Simulation summary

Compound; System; Theory; Minimum WBI(Ti–O, ligand); Highest Ti–O Wiberg bond index to the ligand; Ti–O(oxo) Wiberg bond order; Ti–OH Wiberg bond index (min); Highest WBI among the Ti–OH bonds
aqueous species TiO(H3SiO4)2(OH)2²⁻; "distorted square pyramidal, singlet, ligand bound by 2 O, protonated at O ×6; ligand, in any protonation state: silicate"; ωB97M-V/SMD//B3LYP-D4 with no outer waters; 0.48; 0.54; 1.66; 0.56; 0.67